First-principles data

C3H6N8Na2O4 (P-1)
functional: r²SCAN+rVV10
nearest neighbours (O–H): 0.97 Å
nearest neighbours (C–O): 1.23 Å
nearest neighbours (N–N): 1.31 Å
nearest neighbours (C–N): 1.34 Å
nearest neighbours (Na–O): 2.29 Å

rhombohedral Gd2Fe17 (R-3m, no. 166)
functional: r2SCAN meta-GGA
nearest neighbours (Fe–Fe): 2.39 Å
nearest neighbours (Gd–Fe): 3.01 Å

copper mercury platinum oxide CuHgPtO4 (Imma, no. 74)
functional: r²SCAN+U
nearest neighbours (Cu–O): 1.98 Å
nearest neighbours (Pt–O): 2.02 Å
nearest neighbours (Hg–O): 2.23 Å

C6H16F4N2Si (P21)
functional: r²SCAN+rVV10
nearest neighbours (H–C): 1.08 Å
nearest neighbours (N–C): 1.48 Å
nearest neighbours (Si–F): 1.65 Å

C14H15ClHg2I2N2OS (P-1, no. 2)
functional: r²SCAN+rVV10
nearest neighbours (H–C): 1.08 Å
nearest neighbours (N–C): 1.28 Å
nearest neighbours (C–C): 1.38 Å
nearest neighbours (O–S): 1.52 Å
nearest neighbours (Hg–C): 2.05 Å
nearest neighbours (Hg–Cl): 2.35 Å

sodium thallium manganese chloride NaTl3Mn2Cl8 (P-3m1, no. 164)
functional: r²SCAN+U+rVV10
nearest neighbours (Mn–Cl): 2.31 Å
nearest neighbours (Na–Cl): 2.67 Å
nearest neighbours (Tl–Cl): 2.94 Å

intermetallic TaNbV2Ni2 (Amm2, no. 38)
functional: r2SCAN meta-GGA
nearest neighbours (V–Ni): 2.36 Å
nearest neighbours (V–V): 2.36 Å
nearest neighbours (Ni–Ni): 2.40 Å
nearest neighbours (Ta–Ni): 2.73 Å
nearest neighbours (Nb–Ni): 2.78 Å

intermetallic Zr4Ni3Al16 (P4/mmm, no. 123)
functional: r2SCAN meta-GGA
nearest neighbours (Ni–Al): 2.30 Å
nearest neighbours (Al–Al): 2.62 Å
nearest neighbours (Zr–Al): 2.92 Å

calcium europium selenide CaEuSe2 (R-3m, no. 166)
functional: r²SCAN+rVV10
nearest neighbours (Ca–Se): 2.97 Å
nearest neighbours (Eu–Se): 3.03 Å

Ca4Cd3In (I4/mmm)
functional: r2SCAN meta-GGA
nearest neighbours (Ca–Cd): 3.30 Å
nearest neighbours (Ca–In): 3.31 Å

C18H20N2O6S2 (C2, no. 5)
functional: r²SCAN+rVV10
nearest neighbours (H–O): 0.98 Å
nearest neighbours (C–H): 1.09 Å
nearest neighbours (C–O): 1.23 Å
nearest neighbours (C–N): 1.35 Å
nearest neighbours (C–S): 1.91 Å

YScSb2 (P4/mmm)
functional: r²SCAN+rVV10
nearest neighbours (Sc–Sb): 3.02 Å
nearest neighbours (Y–Sb): 3.02 Å

intermetallic Ti12ZnIn3 (P4/mmm, no. 123)
functional: r2SCAN meta-GGA
nearest neighbours (Ti–Ti): 2.85 Å
nearest neighbours (Ti–Zn): 2.85 Å
nearest neighbours (Ti–In): 2.96 Å

Ti3TaNi12 (P4/mmm)
functional: r2SCAN meta-GGA
nearest neighbours (Ti–Ni): 2.51 Å
nearest neighbours (Ni–Ni): 2.53 Å
nearest neighbours (Ta–Ni): 2.54 Å

intermetallic Cr3Al8 (C2/m, no. 12)
functional: r2SCAN meta-GGA
nearest neighbours (Cr–Al): 2.68 Å
nearest neighbours (Al–Al): 2.70 Å

PdCu2Au3In3 (P-62m)
functional: r2SCAN meta-GGA
nearest neighbours (Cu–In): 2.71 Å
nearest neighbours (Pd–In): 2.71 Å
nearest neighbours (Cu–Au): 2.81 Å